Computed values

According to HSE06 on r2SCAN+rVV10 geometries, a free-standing (112) film of 8 cation layers cut from tetragonal (P42/nmc) ZrO2 (indexed on a 3.6 × 3.6 × 5.2 Å cell, with 1 × (O replaced by 2 F) on each face per 37 Å² cell) (remark: not checked against measurements; it may have no barrier to the lower form; only metastable) has a surface energy (mean of both faces, relative to the crystal and free HF and H2O at 0 K) of 0.22 J/m², a total energy referenced to the monoclinic (P21/c) bulk crystal and isolated HF and H$_{2}$O at T = 0 K of 159.7 meV per cation, a reaction energy ΔE$_{r}$ of the pristine film with HF, releasing H$_{2}$O, per O replaced by 2 F (negative if favourable) of -3.184 eV, an abs(E$_{vac}$(top face) − E$_{vac}$(bottom face)) of 0.01 eV and a change in ionization potential relative to the bare film (from the bulk VBM, averaged over both surfaces) of 2.70 eV. According to scalar-relativistic CCSD(T), an isolated pair of neutral Be and Cr atoms (lowest electronic state found, relative to the separate atoms) (remark: not checked against measurements) has an interatomic potential at 0.7 Å of 84.99 eV, an interatomic potential at 0.8 Å of 50.10 eV, an interatomic potential at 0.9 Å of 30.27 eV, an interatomic potential at 1 Å of 19.26 eV, an interatomic potential at 1.1 Å of 13.22 eV and an interatomic potential at 1.2 Å of 9.449 eV. According to HSE06, a Ge dangling bond (backed by two O and one Ge) with added F near the interface of GeO2 on Ge(001) (model 2) (1.2 Å into the amorphous GeO2 from interface 1) (remark: one site in one model; the site was built around H, so may be tight; a lower structure may be missing; not checked against measurements) has a passivation energy relative to F$_{2}$ molecules (negative if exothermic) with the Fermi level at Ge midgap of -3.91 eV and a passivation energy with HF, releasing 1/2 H$_{2}$ (negative if exothermic, Fermi level at Ge midgap) of -1.00 eV. According to RPBE//r2SCAN+rVV10, initially bare wurtzite ZnO(10$\bar{1}$0) after substitution of 8.9 O/nm² by S (1.34 nm² surface cell) (remark: a rebuilt layer, which a real surface needn't reach) has a ΔE$_{vac}$ vs. the unmodified surface (referenced to the potential deep in the slab) of 0.72 eV. At the PBE0-D3(BJ)/SMD//B3LYP-D4 level, attack by H$_{2}$O$_{2}$, with retention of its O–O bond, that ruptures the Si–O bond of a Si(OSiH$_{3}$)(OH)$_{2}$-OSiH$_{3}$ cluster representing SiO$_{2}$ in aqueous medium (with 3 extra explicit water molecules and 1 M etchant, via an associative route) (remark: this method missed its lab check) shows a product-complex free energy at 25 °C, referenced to the free reactants of 46.8 kJ mol⁻¹. At the LDA level, Ti-doped polar orthorhombic Hf$_{0.5}$Zr$_{0.5}$O$_{2}$ (Pca2₁) with Ti on 6.25% of cation sites (coherently strained (111) film, -1% biaxial, disorder represented by one Hf$_{15}$Zr$_{15}$Ti$_{2}$O$_{64}$ quasirandom cell, single ferroelectric domain, 1-axis long, 3-axis parallel to the fluorite-referenced polarization) (remark: not checked against measurements) shows a piezoelectric modulus d$_{33}$,f of a laterally clamped film along the surface normal of -1.71 pm/V. At the HSE06 ΔSCF on r2SCAN+rVV10 geometries level, a surface O atom (bonded to 2 Ti; level with the surface's top heavy atom; one of 9 alike) of clean anatase-TiO$_{2}$(001) slab (remark: the real surface's full reconstruction is left out) shows an O 1s BE (vs. E$_{vac}$, one-point calibration to experiment) of 534.48 eV and a ΔE$_{B}$(O 1s) relative to the substrate line of -0.65 eV. According to LDA, perovskite CaTiO3 ((001) film clamped to the lattice of SrVO3, space group P21/m, pseudocubic axes a ≤ b) (remark: the same calculation in r2SCAN+rVV10 missed its lab check; r2SCAN+rVV10 missed a lab check of how strain shifts anatase's soft mode) has a soft-mode frequency along the a axis of 98 cm⁻¹, a wavenumber of the soft transverse optical phonon polarised along b of 86 cm⁻¹, a soft phonon frequency for polarization along c of 118 cm⁻¹, a soft-mode share of the a-axis lattice permittivity of 0.88, a ratio of the soft-mode dielectric strength to the ionic permittivity along b of 0.68 and a soft-mode fraction of the ionic dielectric constant along c of 0.79. At the transition-state theory on r2SCAN+rVV10 level, the reaction O-[C3H9Si]* + HfCl4 → O-HfCl3* + [C3H9Si]Cl at a full inhibitor layer of (dimethylamino)trimethylsilane (bound by SiMe3(NMe2) + H* → SiC3H9* + C2H7N; 2.7 per nm²), less one molecule per cell, on OH-terminated a-MoO$_{3}$ (4.1 OH/nm²) as a model for molybdenum native oxide (supercell area 1.46 nm², p$_{gas}$ = 10 Pa) (remark: not checked against measurements; one patch of a glass that a learned potential made; with estimated vibrations) shows a log₁₀ of the Arrhenius prefactor for the surface reaction starting from the adsorbed state, in s⁻¹, at 250 °C of 13.1 and a base-10 logarithm of the unimolecular rate constant from the adsorbed state in s⁻¹ at 250 °C of -5.0. According to optB88-vdW//rev-vdW-DF2, the net reaction Ru(CH$_{2}$CHCHCH$_{2}$)(CO)$_{3}$(gas) + 11 N$_{2}$O(gas) → Ru(solid) + 7 CO$_{2}$(gas) + 3 H$_{2}$(gas) + 11 N$_{2}$(gas) (remark: this method missed its lab check, putting depositions too far uphill) has an E$_{elec}$(products) − E$_{elec}$(reactants) of -27.04 eV, a reaction Gibbs energy at 200 °C with all gaseous species at partial pressures of 1 bar of -33.76 eV, a reaction Gibbs energy at 300 °C with all gaseous species at partial pressures of 1 bar of -34.96 eV and a reaction Gibbs energy at 400 °C with all gaseous species at partial pressures of 1 bar of -36.18 eV. According to PBEsol, the perovskite compound SrHfO$_{3}$ ((001) thin film at a biaxial misfit strain of 0%, Pnma symmetry, a ≤ b in pseudocubic notation, single-domain state at 0 K, mechanically clamped) (remark: not checked against measurements) has a lowest eigenvalue of ε(0) of 27.6, an intermediate principal static dielectric constant of 30.9 and a highest principal value of the static permittivity tensor of 32.0. At the harmonic free energies on RPBE//rev-vdW-DF2 level, an atomic N adlayer on Si-terminated HfSi(210) (b < c < a) (surface cell area 1.07 nm²) (remark: not checked against measurements; rough, and ignores reactions) shows a steady coverage at thermodynamic equilibrium under 10 Pa N$_{2}$ at 300 °C of 3.7 per nm² and a steady coverage at thermodynamic equilibrium under 10 Pa N$_{2}$ at 400 °C of 0.9 per nm².